RPBE at r²SCAN's lattice run on β-silicon nitride, P–C defect pair (P_{Si}–C_{N}), charge +1, Cs symmetry finished: average P–N bond length over 3 bonds to the defect P = 1.670 angstrom, length of the defect's C-P bond = 1.738 angstrom
DFT-r2SCAN run on wurtzite AlN with an Y cation site fraction of 8.33% and every dopant column along c fully occupied, stress-free, Al44Y4N48 cell finished: static dielectric constant in the c-plane, strain-clamped = 8.57, clamped static relative permittivity along the c axis = 9.92
rev-vdW-DF2//r²SCAN+rVV10 run on clean (001) surface of C54-TiSi₂, reaction Ru(cymene)(chd) → Ru(chd)* + cymene* (Ru(cymene)(chd) = (1,3-cyclohexadiene)(p-cymene)ruthenium), 1.57 nm² cell (remark: not checked against measurements; other bonds change too; the slab has a lower form) finished: reaction energy from the separated reactants to the adsorbed products, with the surface annealed = -3.27 eV
HSE06 on r²SCAN geometries run on amorphous ternary oxide containing indium and gallium in a mole ratio of 3 to 1, In atom (bonded to 6 O at 2.12 to 2.30 Å), defect-free, quenched sample 1 (remark: such values missed their lab check, which had only other elements; a learned potential made the glass) finished: ¹¹⁵In quadrupolar coupling constant C_Q = -125 MHz
scalar-relativistic Hartree-Fock run on pair of neutral Ar and Pb atoms in vacuum, lowest electronic state found, classical scattering by the repulsive part of the potential, by centre-of-mass energy (remark: not checked against measurements) finished: momentum-transfer cross section at 100 eV = 5.01 Å², momentum-transfer cross section at 300 eV = 2.98 Å², momentum-transfer cross section at 1000 eV = 1.57 Å², momentum-transfer cross section at 3000 eV = 0.804 Å²
DFT-PBEsol run on ZrN in Fm-3m, randomly placed N vacancies, 2.9 per 100 lattice sites, or 6% of the N sites finished: shortest N–N distance = 3.19 angstrom, closest N···Zr contact = 2.20 angstrom, shortest Zr–Zr distance = 3.12 angstrom
r²SCAN+rVV10//rev-vdW-DF2 run on AlH₂F_ads on rhodium (111) (remark: the same calculation in rev-vdW-DF2 missed its lab check; a bond is so stretched that an adsorbate may be little more than its pieces; the slab's lower magnetic state isn't used) finished: adsorption energy E_ads (negative = bound) = -4.12 eV, formation energy referenced to solid Al and gas-phase HF and H₂ = -4.44 eV
HISS run on near-interface Si dangling bond (three Si–O back bonds) in polar-face 4H-SiC/SiO₂ after F addition, 4.6 Å into the amorphous SiO2 from interface 1, the Si face, (0001), of 4H-SiC against SiO2 (remark: one site in one model; shallow levels aren't counted; a lower structure may be missing) finished: charge state stable throughout the bandgap of 4H-SiC = 0.00 e
DFT-r2SCAN run on molybdenum in Im-3m, decohesion at a (110) layer of sulfur atoms substituting for molybdenum, 3.56 S per nm² or 1 per 4 primitive cells of the plane, neutral cell, cut between atomic planes 2.23 Å apart finished: cleavage stress σ at an opening of 0.25 Å (unrelaxed) = 22.3 GPa, cleavage stress σ at an opening of 0.45 Å (unrelaxed) = 29.3 GPa, cleavage stress σ at an opening of 0.6 Å (unrelaxed) = 30.6 GPa, cleavage stress σ at an opening of 0.65 Å (unrelaxed) = 30.5 GPa, cleavage stress σ at an opening of 0.9 Å (unrelaxed) = 27.7 GPa, cleavage stress σ at an opening of 1.4 Å (unrelaxed) = 18.4 GPa
rev-vdW-DF2 run on CH₃NH/NiSi₂(111) (Si-terminated) (remark: this method missed its lab check) finished: formation energy relative to CH₄(g), NH₃(g) and H₂(g) = 0.06 eV
RPBE run on cobalt in Fm-3m, substitutional Li impurity (Li_{Co}) (remark: this method missed its lab check) finished: isotropic elastic dipole (positive for lattice expansion) = 0.9 eV
ωB97M-V//r²SCAN+rVV10 run on m-ZrO₂(-111) hydroxylated with 4.5 bridging OH nm⁻², reaction O-[C5H13O2Si]* + Hf(NMe2)4 → O-Hf(NMe2)3* + [C5H13O2Si]NMe2* (Hf(NMe2)4 = tetrakis(dimethylamido)hafnium) at a full inhibitor layer of trimethoxy(propyl)silane (bound by Si(nPr)(OMe)3 + H* → SiC5H13O2* + CH4O; 2.3 per nm²), less one molecule per cell,, 1.33 nm² cell (remark: not checked against measurements; from a constrained structure, not a true saddle; the true top may be higher) finished: ΔE‡ relative to the separated reactants = 0.12 eV, activation barrier from the adsorbed state = 2.94 eV
r²SCAN-D4//ωB97X-D3(BJ) run on the gas-phase dissociative ionization e⁻ + CF3CHFCF3 → CF3CHF + CF3⁺ + 2 e⁻, parent molecule: 1,1,1,2,3,3,3-heptafluoropropane finished: thermochemical threshold E_th(0 K) = 12.72 eV
DFT-PBEsol run on Mo on Nb(100) in pseudomorphic registry (remark: the same calculation in r2SCAN+rVV10 missed its lab check on wetting) finished: differential formation energy per atom of monolayer 1, unstrained bulk metal reference (wetting if negative) = 0.44 eV, formation energy per atom of monolayer 2 relative to the unstrained bulk metal = 0.07 eV, formation energy per atom of monolayer 3 relative to the unstrained bulk metal = 0.14 eV, Δγ = (E_ML/sub − E_sub − N E_bulk)/A = 0.65 J/m^2, binding energy per atom of the first monolayer relative to free atoms (positive = bound) = 6.68 eV, first-monolayer subsurface energy relative to the surface overlayer, per atom (negative if burial is favoured) = -0.58 eV
rev-vdW-DF2 with HSE06 band edges run on monoclinic HfO2 in P21/c, Pb on Hf's site, with the pure elements as reservoirs (remark: not checked against measurements) finished: energy of defect formation with the Fermi level at the gap centre = 8.69 eV, most stable charge state with the Fermi level at midgap = 0.00 e
PBE0-D3(BJ)//ωB97X-D3(BJ) run on gas-phase dissociative ionization e⁻ + Mo(NtBu)2(NMe2)2 → Mo(NtBu)2(NMe2) + NMe2⁺ + 2 e⁻ (remark: not checked against measurements; a ground state's spin is unsure; the ion is taken intact, though it has a lower isomer) finished: thermochemical threshold E_th(0 K) = 11.81 eV
PBE0-D4//rev-vdW-DF2 run on solid Ga(C8H14NO)Cl2 (C8H14NO has SMILES CC([O-])=CC(C)=NC(C)C), molecular crystal, space group P21/c, 4 formula units per primitive cell (remark: the same calculation in rev-vdW-DF2 missed its lab check on differences between like compounds) finished: static sublimation energy without vibrational contributions = 112.5 kJ/mol, ΔH_sub(298 K) estimated as ΔE_static − 2RT = 107.6 kJ/mol, D4 dispersion correction to the static sublimation energy = 102.0 kJ/mol
LAK ΔSCF on r²SCAN geometries run on amorphous In-Ga-Zn oxide (In:Ga:Zn = 3:1:1), In atom (with a share of the trapped electrons; neighbours O at 2.12, 2.16, 2.33 and 2.39 Å; nearest metal Ga at 2.64 Å; 2.3 Å from the defect) at an O vacancy holding one H (charge -1; as H on metal; the missing O was bonded to 2 In and 2 Zn; nearest metals Zn at 2.0 Å, In at 2.3 Å, In at 2.4 Å, Ga at 2.5 Å and Zn at 2.6 Å) (remark: not checked against measurements; a learned potential made the glass; it may ionize in a larger cell; metals trap two of the electrons, and in HSE06 such forms are almost never as stable as charge +1; without the cell's charged background, about 0.2 eV higher per unit of positive charge) finished: In 3d core-level binding energy shift relative to the In average in the defect-free film = -0.12 eV
scalar-relativistic ωB97M-V run on an isolated pair of neutral P and Ga atoms, lowest electronic state found, head-on collision, by centre-of-mass energy (remark: not checked against measurements) finished: distance of closest approach r_0 at E = 1000 eV = 0.4843 angstrom, distance of closest approach r_0 at E = 3000 eV = 0.3221 angstrom
scalar-relativistic PBE0 run on pair of neutral Ne and Os atoms in vacuum, lowest electronic state found, classical scattering by the repulsive part of the potential, by centre-of-mass energy (remark: not checked against measurements) finished: momentum-transfer cross section at 100 eV = 3.33 Å², momentum-transfer cross section at 300 eV = 2.00 Å², momentum-transfer cross section at 1000 eV = 1.05 Å², momentum-transfer cross section at 3000 eV = 0.526 Å²
scalar-relativistic MP2 run on pair of neutral Ca and Te atoms in vacuum, lowest electronic state found, relative to the separate atoms (remark: not checked against measurements) finished: interatomic potential energy U(r) at r = 2 Å = 2.324 eV, interatomic potential energy U(r) at r = 2.2 Å = -0.687 eV, interatomic potential energy U(r) at r = 2.4 Å = -2.050 eV
DD-r²SCAN run on low quartz (silica), Cu interstitial defect (Cuᵢ), net spin 0 μB at charge +1 and 1 μB at charge 0 (remark: one charge is never the lowest (negative U); from an extrapolated curve; such values missed their lab check) finished: Franck–Condon shift d_FC in charge state 0, from the geometry of charge state +1 = 1.76 eV
r²SCAN+rVV10 run on Si(110) at 1 ML H coverage (one H on every top-layer Si), reaction aniline → NHPh* + H* (by N-H scission, opening one of the surface's Si-Si bonds), 1.25 nm² cell (remark: not checked against measurements) finished: final-state energy with products adsorbed, relative to reactants at infinite separation = -0.07 eV
HSE06 on r²SCAN+rVV10 geometries run on tetragonal (P42/nmc) phase of ZrO₂ doped with Dy on 6.25% of cation sites, with 1.56% of the O sites vacant for charge compensation, stress-free, one quasi-random Zr30Dy2O63 cell (remark: not checked against measurements; 4f levels left out) finished: computed band gap (counting any defect levels) = 5.64 eV
scalar-relativistic r²SCAN run on pair of neutral Sr and Zr atoms in vacuum, lowest electronic state found, spin-unrestricted finished: total spin squared ⟨S²⟩ at an interatomic distance of 0.7 Å = 2.00, total spin squared ⟨S²⟩ at an interatomic distance of 0.8 Å = 2.01, total spin squared ⟨S²⟩ at an interatomic distance of 0.9 Å = 2.01, total spin squared ⟨S²⟩ at an interatomic distance of 1 Å = 2.02, total spin squared ⟨S²⟩ at an interatomic distance of 1.1 Å = 0.00, total spin squared ⟨S²⟩ at an interatomic distance of 1.2 Å = 2.00
ωB97M-V//PBE0-D3(BJ) run on the gas-phase reaction Ti(NMe2)2(OH)2 → Ti(NMe2)2(OH) + OH (remark: not checked against measurements) finished: ΔH_diss(298 K) of the bond = 455.4 kJ/mol, ΔG_r at 298 K and 1 bar = 408 kJ/mol, ΔG_r at 500 K and 1 bar = 375 kJ/mol, ΔG_r at 700 K and 1 bar = 344 kJ/mol
DLPNO-CCSD(T)/CBS//B3LYP-D4 plus ωB97M-V/SMD solvation run on aqueous exchange reaction with reactants H₃PO₄ + SiF₃(OGe(OH)₃) and products SiF₃(OP(O)(OH)₂) + Ge(OH)₄, undissociated molecules at 1 mol/L in pure water, no explicit solvent (remark: checked against only a few measurements) finished: Gibbs free energy of reaction at 25 °C = 19.0 kJ/mol
DFT-r2SCAN run on extra Mg atom in amorphous hydrogenated SiC (SiC:H) containing 42% H, charge 0, mean over cells (remark: not checked against measurements; the glass is a bond-switching model) finished: E_m for migration 10 Å away from the lowest-energy site = 2.45 eV
PBEsol on r²SCAN+rVV10 geometries run on W substituting for Hf at the 180° domain wall on (010) in ferroelectric orthorhombic (Pca2_1) HfO₂, with the tetragonal pattern reversed and the polar layers in register, which is locally Pbca, charge +2, defect at (0, 0, 0) of the non-polar parent's cell, one defect per 53 Å² of wall (remark: not checked against measurements; uncorrected for its images' field, which can attract the wall) finished: domain-wall binding energy of the defect (positive = bound) = -0.009 eV, absolute energy difference between the two domains = 0.001 eV
PBE0-D3(BJ)//ωB97X-D3(BJ) run on polar dissociation of an isolated SnH₃(SiH₃) molecule to SnH₃⁻ and SiH₃⁺ by electron impact (remark: not checked against measurements) finished: thermochemical threshold E_th(0 K) = 9.18 eV
harmonic transition-state theory on rev-vdW-DF2 run on reaction Ta(N(CH3)2)2(NH2)* → Ta(N(CH3)2)2(NH)* + H* on N-terminated ε-TaN(10-11) (remark: this method missed its lab check on barriers) finished: log10 k_f(200 °C) in s⁻¹ = 5.5, log10 k_f(300 °C) in s⁻¹ = 6.8, log10 k_f(400 °C) in s⁻¹ = 7.7, log10 of the site-normalized backward rate constant in s⁻¹ at unit coverages, 300 °C = -8.6
HSE06 on r²SCAN geometries run on amorphous Ga2O3, O atom (bonded to 3 Ga; 3.13 Å from the defect) at an O vacancy (charge 0; the missing O was bonded to 4 Ga; nearest metals Ga at 1.5 Å, Ga at 1.8 Å, Ga at 2.3 Å, Ga at 2.3 Å and Ga at 3.4 Å) (remark: such values missed their lab check; a learned potential made the glass) finished: ¹⁷O quadrupolar coupling constant C_Q = 5.11 MHz